## gas-phase dissociation AlH2(nPr) → AlH2 + nPr
CCSD(T)//ωB97X-D3(BJ) results
remark: not checked against measurements
bond dissociation energy at 0 K: 3.29 eV

## clean Ir(111), Cl atom (bonded to 3 Ir of the surface) of reacted SiMeCl3 (split into CH3Cl2Si (on Ir) and Cl (on Ir)), θ = 0.98 nm⁻²
RPBE ΔSCF on r2SCAN+rVV10 geometries results
remark: its lab check passed, but had no case like this; other products may be lower
core-level Cl 2p3/2 binding energy (from the Fermi level, calibrated to one measured line): 198.83 eV

## amorphous In-Zn mixed oxide with a molar In-to-Zn ratio of 1:1, H atom (neighbours Zn at 1.88 Å (which has 4 O), In at 1.90 Å (4 O), Zn at 1.93 Å (4 O); nearest O at 2.83 and 2.84 Å) at an O vacancy holding one H (charge +1; as H on metal; the missing O was bonded to 1 In and 3 Zn; nearest metals Zn at 1.9 Å, In at 1.9 Å, Zn at 2.1 Å, Zn at 2.6 Å and Zn at 3.3 Å)
LAK on r2SCAN geometries results
remark: such values missed their lab check, which had only other elements; a learned potential made the glass
quadrupole coupling C_Q of ²H: -0.036 MHz
field-gradient asymmetry η: 0.84

## monoclinic (P21/c) Hf0.5Zr0.5O2 with Si on 6.25% of the cation sites, clamped to the polar phase's (001) plane at 0% biaxial strain, in its own lowest orientation, one quasi-random Hf15Zr15Si2O64 cell
HSE06 on r2SCAN+rVV10 geometries results
remark: not checked against measurements; the monoclinic phase is strongly distorted
calculated band gap (counting any defect levels): 5.6 eV

## gaseous TaOCl3, name: trichlorooxotantalum
binary-encounter-Bethe (BEB) theory on Hartree-Fock orbitals with an ωB97M-V threshold results
remark: not checked against measurements; Hartree-Fock's electronic state may differ from DFT's
peak total electron-impact ionization cross section: 13.5 Å²
electron energy at the peak of the ionization cross section: 78 eV

## Ge, pair made of a vacancy and an O interstitial defect, at the measured lattice, charge -1, spin 1/2, about Cs symmetry, nucleus: Ge with 4 Ge at 2.45 to 2.49 Å, 7.51 Å from the atom with the most spin
PBEsol on HSE06 geometries results
remark: probably depends on the cell's size; sensitive to the k-mesh; the isotropic part lacks core polarization
isotropic ⁷³Ge hyperfine coupling a: -11.2 MHz
axial ⁷³Ge hyperfine coupling b (A∥ = a + 2b): -0.65 MHz

## clean Cu(111), O atom (bonded to Ru, and to 3 Cu of the surface; one of 3 alike) of intact adsorbed RuO4, θ = 1.14 nm⁻²
r2SCAN ΔSCF on r2SCAN+rVV10 geometries results
remark: its lab check passed, but had no case like this
core-level O 1s binding energy (from the Fermi level, calibrated to one measured line): 529.66 eV

## [Sc(C₄H₄O₆)(H₂O)₄]⁺(aq), pentagonal bipyramidal, singlet, ligand bound by 1 alcohol OH and 2 carboxyl O, protonated at alcohol O and coordinated alcohol O; ligand, in any protonation state: L-tartrate
ωB97M-V/SMD//B3LYP-D4 with 12 explicit outer waters results
total intrinsic atomic orbital charge on the outer waters: 0.43 e

## clean Ru(0001), reaction [C2F3O2]* + Ru(EtCp)2 → EtCp* + [C2F3O2]Ru(EtCp)* (Ru(EtCp)2 = bis(ethylcyclopentadienyl)ruthenium) at a full inhibitor layer of CF3COOH (bound by CF3COOH → C2O2F3* + ½ H2; 6.3 per nm²), 1.57 nm² surface unit cell
r2SCAN+rVV10 results
remark: not checked against measurements; a structure isn't fully relaxed; a surface atom is drawn up, over an unknown barrier; from a constrained structure, not a true saddle; its electronic state is in doubt
transition-state energy (relative to the separated reactants): 8.71 eV
activation barrier (from the adsorbed state): 9.55 eV

## low-density amorphous InGaZnO₄ (4.75 g/cm³), O atom (bonded to 2 In and 1 Ga; to 1 In, 1 Ga and 1 Zn without the defect; 3.41 Å from the defect) at an O vacancy holding one H (charge -1; as H on metal; the missing O was bonded to 1 In, 1 Ga and 1 Zn; nearest metals Zn at 1.6 Å, Ga at 2.0 Å, In at 2.5 Å, Ga at 3.2 Å and Zn at 3.7 Å)
HSE06 on r2SCAN geometries results
remark: such values missed their lab check; a learned potential made the glass; metals trap two of the electrons, and in HSE06 such forms are almost never as stable as charge +1
quadrupole coupling C_Q of ¹⁷O: 5.35 MHz

## α-cristobalite SiO₂(101) with a single-silanol surface concentration of 4.9 × 10¹⁴ cm⁻², reaction O-SiHCl2* + NH2 → O-SiCl2* + NH3 (hydrogen abstraction by a radical; following O-H* + SiHCl3 → O-SiHCl2* + HCl; the grafted Si is bonded to one O of the surface), 1.63 nm² surface cell
r2SCAN+rVV10 results
highest occupied level of the slab (after the step, with any gaseous product gone, relative to vacuum): -6.32 eV
lowest unoccupied level of the slab (after the step, with any gaseous product gone, relative to vacuum): -3.73 eV
change in the cell's outward dipole (after the step, with any gaseous product gone, from the surface before the step): -0.05 e Å

## Al (Fm3̄m), Co_Al-O_i pair, 108-atom host supercell
PBEsol on rescaled r2SCAN geometries results
remark: not checked against measurements; takes r2SCAN's k-mesh correction, which is too large for this functional; too high if the lone guest has a lower state with a moment; may not be converged with the k-mesh; only an order of magnitude, with no vibrational entropy
log10 of the equilibrium pairing constant (the pairs' concentration over the product of the lone atoms', all per host atom, in dilute solution at 100 °C): 2.1
log10 of the equilibrium pairing constant (the pairs' concentration over the product of the lone atoms', all per host atom, in dilute solution at 400 °C): 1.8

## amorphous 4:1:1 indium-gallium-zinc oxide, O atom (bonded to 2 In and 1 Ga at 1.85 to 2.14 Å), quenched structure 2, no defects
DFT (r2SCAN) results
remark: such values missed their lab check; a learned potential made the glass
quadrupole coupling C_Q of ¹⁷O: 4.85 MHz
field-gradient asymmetry η: 0.71

## zinc-blende BAs, O-for-As substitution, defect charge +1, O in a relaxed off-site position, scattering by free carriers excluded, 1e20 defects per cm³
PBEsol (partly with r2SCAN force constants) + T-matrix and Boltzmann transport results
remark: the same calculation in r2SCAN missed its lab check on dopants that give free carriers; from a small supercell, whose images affect the defect strongly
reduction of the lattice thermal conductivity at 300 K: 92 %
added thermal resistivity at 300 K: 9.7 m K/kW

## gas-phase ion-pair formation e⁻ + W(SiMe3)F5 → WF5⁻ + SiMe3⁺ + e⁻
r2SCAN-D4//ωB97X-D3(BJ) results
remark: not checked against measurements
thermochemical threshold energy at 0 K: 6.20 eV

## gas-phase insertion Al(CH3CH(CH3)O)(CH3)2 + SiH2 → Al(CH3CH(CH3)O)(SiH2CH3)(CH3)
ωB97X-D3(BJ) results
Al-C distance (reacting bond in the first reactant): 1.95 Å
Al-C Mayer bond order (reacting bond in the first reactant): 1.08
Hirshfeld charge on the Al in the first reactant: 0.61 e

## the gas-phase dissociative ionization e⁻ + MoO2Cl2(NHMe2) → MoOCl2(NHMe2)⁺ + O + 2 e⁻
PBE0-D3(BJ)//ωB97X-D3(BJ) results
remark: not checked against measurements
thermochemical threshold energy at 0 K: 12.55 eV

## NEt3 adsorbed on hydroxylated monoclinic HfO2(-111), with 2.3 terminal OH and 2.3 bridging OH per nm², associative (non-dissociative) adsorption at 0.76 nm⁻²
RPBE-D3//r2SCAN+rVV10 results
remark: not checked against measurements
adsorption energy (negative if bound): -0.99 eV

## clean Si(111)-2×2 with adatoms, band of the symmetric Ge-H stretch of GeH3 bonded to Si (one mode per cell) at the reacting site after the step GeH4(g) → GeH3* + H* (at an adatom and the nearest rest atom (bare Si and bare Si)), 1.5 nm² supercell
rev-vdW-DF2 results
remark: the product may have lower forms
mean length of the stretching bonds: 1.542 Å

## third transition state in the aqueous cleavage of the Si-O bond of Si(OH)2-O in the ring Si(OH)2O(SiH2O) (a cluster model of strained SiO2) by acid hydrolysis with H3O⁺, 3 further explicit waters, etchant at 1 mol/L, associative path; at this point: Si-O breaks and 3 H transfers
ωB97M-V/SMD//B3LYP-D4 results
Si-O Wiberg bond order (bond to the leaving group): 0.52
intrinsic atomic orbital charge on the central Si: 1.88 e
intrinsic atomic orbital charge on the leaving O: -1.05 e

## lone K atom on a free-standing graphene sheet with a 555777-type double vacancy, relaxed adsorption geometry
r2SCAN+rVV10 results
Bader charge of K: 0.90 e
Hirshfeld moment of K: 0.00 μB
net spin moment: 0 μB
shortest K-C distance: 2.93 Å

## Mo–O bond cleavage in adsorbed MoO, leaving Mo* and O*, on Mo₃Si(110) with Si termination
rev-vdW-DF2 results
remark: this method puts whole depositions too far uphill
reaction energy (each species adsorbed separately): 0.62 eV

## H-terminated Si₀.₅Ge₀.₅(100)-(2×1) (one H per dimer atom), O atom (in C4H12HfO4; bonded to C and Hf; O-C 1.40 Å, O-Hf 1.95 Å) of reacted Hf(OMe)4 (inserted into a surface Ge-Si bond), θ = 0.82 nm⁻²
PBEsol ΔSCF on r2SCAN+rVV10 geometries results
remark: not checked against measurements; one random arrangement of the alloy; other products may be lower
core-level O 1s binding-energy shift (relative to O bonded to C and Hf in gaseous Hf(OMe)4): -0.96 eV

## β-Si₃N₄(0001) terminated with 6.0 NH₂ and 6.0 NH groups per nm², reaction N-H* + SiH2Cl2 → N-SiH2Cl* + HCl (first ligand exchange), surface cell area 1.50 nm²
transition-state theory on ωB97M-V//r2SCAN+rVV10 results
remark: r2SCAN+rVV10 missed its lab check on barriers; the products lie above the transition state; the saddle may be that of another motion
log10 of the rate of crossing the barrier in s⁻¹ (from the gas at 1 Torr, per free site, 100 °C): 1.3
log10 of the rate of crossing the barrier in s⁻¹ (from the gas at 1 Torr, per free site, 200 °C): 1.0
log10 of the rate of crossing the barrier in s⁻¹ (from the gas at 1 Torr, per free site, 300 °C): 0.8
log10 of the rate of crossing the barrier in s⁻¹ (from the gas at 1 Torr, per free site, 400 °C): 0.7
log10 of the rate constant of crossing the barrier in s⁻¹ (from the adsorbed state, 100 °C): 7.7
log10 of the rate constant of crossing the barrier in s⁻¹ (from the adsorbed state, 200 °C): 8.7